Simulation summary

crystal	symmetry	system	functional	remark	formation enthalpy [eV]
ZnTiN2	I-42d	neutral Zn vacancy, 40-atom cell, from the pure elements	AM05	doubtful: it includes the strain energy of another functional's geometry	5.3
intermetallic ZrCu4Al8	Immm, No. 71	neutral missing Al atom (14-fold site), 26-atom cell, chemical potentials of the pure elements	HSE06	doubtful: it includes the strain energy of another functional's geometry	0.5